Computed values

We ran DFT-HSE06 on NaZnSeH (R-3m, No. 166) (-1.5% biaxial strain parallel to (11-20)) and found that its calculated band gap is 3.3 eV.